Calculated properties

## gaseous IrCp(CO), name: carbonyl(cyclopentadienyl)iridium
ωB97M-V//ωB97X-D3(BJ) results
remark: not checked against measurements; a ground state's spin is unsure
VIE: 7.14 eV
adiabatic ionization potential: 6.87 eV
vertical electron affinity: 1.28 eV
AEA: 1.53 eV

## Gd-doped 180° (010) domain wall (Gd on the Hf site) in the polar orthorhombic Pca2_1 phase of Hf0.5Zr0.5O2, with the tetragonal pattern reversed and the polar layers in register, which is locally Pbca, cations ordered in planes that alternate along c, charge -1, defect at (0, 0, 0) of the non-polar parent's cell, one defect per 53 Å² of wall
LDA on r2SCAN+rVV10 geometries results
remark: not checked against measurements; uncorrected for its images' field, which can attract the wall
E_bind (defect–wall, positive when attractive): 0.044 eV
magnitude of ΔE between the domains on either side of the wall: 0.000 eV

## CH3C(C)CH(ads) → CH3CC(ads) + CH(ads) on Al3Ti(110) with Al termination
RPBE//rev-vdW-DF2 results
remark: not checked against measurements
reaction energy for separately adsorbed reactants and products: 0.91 eV

## Ir (Fm-3m, no. 225), under a constant hydrostatic pressure of 8 GPa
RPBE results
a: 3.856 Å

## electron-attachment-induced CO loss from gas-phase MoCl(CO)5 giving MoCl(CO)4⁻
PBE0-D3(BJ)//ωB97X-D3(BJ) results
remark: not checked against measurements
thermochemical threshold at 0 K: -2.30 eV

## hydroxylated wurtzite ZnO(0001) (5.6 bridging OH/nm²), surface O atom (bonded to 2 H and Zn; donating 2 H bonds to O; 0.6 Å above the adsorbate-free surface's top heavy atom) beside reacted EtOH (split into C2H5O (on Zn) and H (on O)), coverage 0.92 per nm²
r2SCAN ΔSCF on r2SCAN+rVV10 geometries results
remark: the slab has an unscreened polarization field; other products may be lower
screening component of the substrate-referenced oxygen 1s binding-energy shift: 1.63 eV

## amorphous Al2O3 with 7.2 OH groups/nm², surface Al atom (bonded to 5 O, and to O of the adsorbate; 1.9 Å below the adsorbate-free surface's top heavy atom) beside intact adsorbed tBuOH, coverage 0.90 per nm²
r2SCAN on r2SCAN+rVV10 geometries results
remark: one small patch, and a learned potential made the glass; the surface is metastable, as it has a lower form
Bader effective charge of aluminum in the ground state: 2.53 e
QTAIM charge of Al in the presence of the core hole, including the hole's charge: 2.97 e

## SiO2 with an underlying Si3N4 layer, Si atom (bonded to 4 O at 1.59 to 1.63 Å; 4.9 Å into the amorphous SiO2 from the interface) in a stack
PBEsol ΔSCF on HSE06 geometries results
remark: atoms' shifts narrowly missed their lab check; one small model of the interface; the frozen core made Si's shifts 12% too large in test molecules; includes this model's interface dipole
ΔBE(Si 2p) vs. the amorphous Si3N4 interior mean: 1.46 eV
Si 2p BE shift due to initial-state effects, relative to the average BE inside the a-Si3N4 layer: 0.47 eV
final-state part of the Si 2p CLS (vs. a-Si3N4 interior mean): 0.99 eV